Sn2SiHfO8 (Pmmm) was studied in PBEsol (remark: doubtful: the cell and its end members may not have kept one structure), where its ΔE_mix vs. Pmmm Sn3HfO8 and Pmmm Si3HfO8 equals 84.39 meV atom⁻¹.